DFT results

When the electron-induced heterolytic cleavage GaH(OH) → Ga(OH)⁺ + H⁻ in the gas phase is calculated with ωB97M-V//ωB97X-D3(BJ) (remark: not checked against measurements), the thermodynamic threshold energy at 0 K is 9.86 eV.